With DFT-LDA, we obtain for Ba4TeSeH4 in #65 a Hill shear modulus of 20.13 GPa, a Hill-averaged Young's modulus of 52.12 GPa, a highest Gamma-point phonon wavenumber of the calculated cell of 893.6 1/cm, a VRH Poisson's ratio of 0.295, a polycrystalline P-wave velocity of 3.607 km/s and an aggregate shear-wave velocity VS of 1.946 km/s.
Calculations on a neutral Ni-on-Co antisite (NiCo) in NiCo2Fe5 in #139 (32-atom cell, from the pure elements) with optPBE-vdW (remark: doubtful: it includes the strain energy of another functional's geometry) yield a formation enthalpy of 0.31 eV.
With PBEsol+DMFT, we obtain for Ag3Ni4 in #139 a largest long-lived d-shell local moment in the paramagnetic state of 0.384 μ_B, a max. d-shell μ_inst of 1.022 μ_B and a mass enhancement m*/m of 2.646.
With optB88-vdW, we obtain for GeBiSbTe4 in #11 a hole effective mass (harmonic mean over directions) of 0.127 mₑ.
Calculations on In at the Mg position (InMg) in CuYMg in #57 (1 in 8) with r2SCAN+SOC yield a density of electronic states g(E) within roughly 0.4 eV on either side of the Fermi level of 0.634 states/eV per atom.
Calculations on SnRb2Br2Cl4 in #139 with DFT-LDA yield a hole effective mass (harmonic mean over directions) of 0.991 mₑ.
Calculations on the (010) surface of WMoGe2Si2 in Amm2 (4.6 Å film) with r²SCAN yield a calculated VBM–CBM gap of 0.00 eV.
Calculations on an Ir3Cr(311) slab in #221 (5.7 Å film) with GGA-PBEsol yield a density of electronic states g(E) within roughly 0.2 eV on either side of the Fermi level of 1.269 states/eV per atom, a spin polarisation near the Fermi level of 23.77 % and a maximum spin magnetic moment on a single atom of 2.502 μ_B.
With HSE, we obtain for Co2AgCu2 in P3m1 (remark: doubtful: it includes the strain energy of another functional's geometry) a formation energy of 0.15 eV/atom.
With GGA-PBEsol, we obtain for As at the P position (AsP) (6-fold site) in Fe6MgP4 in #187 (1 in 12) an energy of substitution of 1.22 eV.
Calculations on Te at the S position (TeS) (next to 1 Sb) in a sheet of SbS2 (1 in 20) with BLYP+D3 (remark: doubtful: the cells may differ in a second way, such as a distortion that only some of them made, so their differences needn't come from the stated change) yield a CBM depth below vacuum of 2.96 eV.
Calculations on a neutral C interstitial in LaRh3Ga2 in P6/mmm (36-atom cell) with optB88-vdW yield a density of electronic states g(E) within roughly 0.4 eV on either side of the Fermi level of 0.452 states/eV per atom.